Calculated properties

1. hexagonal La₃MnFeS₇ in P6₃: r²SCAN density 4.55 g/cm³, energy above competing phases -12 meV/atom, cohesive energy 5.25 eV/atom
2. Ti2ReB2 in P4/mbm: GGA-PBEsol density 9.23 g/cm³, energy above competing phases -37 meV/atom, states at Fermi level 0.21 per eV per atom
3. CaRuO3 in Pnma: r²SCAN density 5.54 g/cm³, energy above competing phases -30 meV/atom, cohesive energy 5.46 eV/atom, states at Fermi level 0.37 per eV per atom
4. orthorhombic LaPt₂ in Cmmm: r²SCAN density 12.77 g/cm³, energy above competing phases 69 meV/atom, cohesive energy 6.20 eV/atom, states at Fermi level 0.67 per eV per atom
5. monoclinic CoNbTe₂ in P2₁/c: r²SCAN+rVV10 density 7.39 g/cm³, energy above competing phases 76 meV/atom, cohesive energy 4.53 eV/atom, states at Fermi level 0.45 per eV per atom
6. monoclinic ZrSeS in P2₁/m: r²SCAN+rVV10 density 4.58 g/cm³, energy above competing phases 2 meV/atom, cohesive energy 5.58 eV/atom
7. triclinic AlSbO₄·H₂O in P1̄: r²SCAN density 4.11 g/cm³, energy above competing phases 160 meV/atom, cohesive energy 4.49 eV/atom
8. Al5C3N in P63mc: r²SCAN density 3.02 g/cm³, energy above competing phases 55 meV/atom, cohesive energy 5.54 eV/atom [expt.: density = 3.039 g/cm³ (X-ray density, X-ray diffraction)]
9. MgZn3Te4 in I-42m: r²SCAN+rVV10 density 5.16 g/cm³, energy above competing phases 14 meV/atom, cohesive energy 2.75 eV/atom
10. SrIBr2 in C2/m: r²SCAN+rVV10 density 3.75 g/cm³, energy above competing phases 71 meV/atom, cohesive energy 3.34 eV/atom
11. gamma-Ca2SiO4 in Pnma: r²SCAN density 2.98 g/cm³, energy above competing phases -24 meV/atom, cohesive energy 6.21 eV/atom [expt.: density = 2.94 g/cm³ (γ, olivine type)]
12. orthorhombic Ba₃Sr₄O₇ in Immm: r²SCAN density 5.46 g/cm³, energy above competing phases 36 meV/atom, cohesive energy 5.22 eV/atom
13. hexagonal CaNi₄B in P6/mmm: r²SCAN density 6.48 g/cm³, energy above competing phases -6 meV/atom, cohesive energy 4.76 eV/atom, states at Fermi level 0.52 per eV per atom
14. monoclinic Sr₂(CN₂)Br₂ in C2/m: r²SCAN density 3.86 g/cm³, energy above competing phases -35 meV/atom, cohesive energy 4.98 eV/atom
15. monoclinic Cu₂VO₅ in P2₁/c: r²SCAN+U+rVV10 density 4.29 g/cm³, energy above competing phases 104 meV/atom
16. LaMg4Ni2 in P42/mnm: r²SCAN density 4.19 g/cm³, energy above competing phases 46 meV/atom, cohesive energy 2.99 eV/atom, states at Fermi level 0.50 per eV per atom
17. tetragonal CdZnSi₂As₄ in I4̄: r²SCAN density 4.89 g/cm³, energy above competing phases 11 meV/atom, cohesive energy 3.14 eV/atom
18. tetragonal Y₂Mg₂Ti in I4/mmm: GGA-PBEsol density 3.72 g/cm³, energy above competing phases 122 meV/atom, states at Fermi level 0.62 per eV per atom
19. tetragonal LaIrGe₃ in I4mm: r²SCAN density 9.12 g/cm³, energy above competing phases -57 meV/atom, cohesive energy 5.30 eV/atom, states at Fermi level 0.28 per eV per atom
20. orthorhombic lithium gallium selenide: r²SCAN density 4.15 g/cm³, energy above competing phases -81 meV/atom, cohesive energy 3.42 eV/atom [expt.: density = 4.24 g/cm³ (single crystal, calculated from X-ray cell)]
21. triclinic LiMo₈O₁₂(PO₄)₈ in P1̄: r²SCAN+U density 3.47 g/cm³, energy above competing phases 13 meV/atom
22. tetragonal CuAlGeTe₄ in I4̄: r²SCAN+rVV10 density 5.49 g/cm³, energy above competing phases -3 meV/atom, cohesive energy 3.39 eV/atom
23. rhombohedral Co₃Ni₂ in R3̄m: r²SCAN density 9.17 g/cm³, energy above competing phases 31 meV/atom, cohesive energy 4.69 eV/atom, states at Fermi level 0.89 per eV per atom
24. tetragonal Sc₂V₂C₃ in P4/mmm: r²SCAN density 4.48 g/cm³, energy above competing phases 310 meV/atom, cohesive energy 6.10 eV/atom, states at Fermi level 0.29 per eV per atom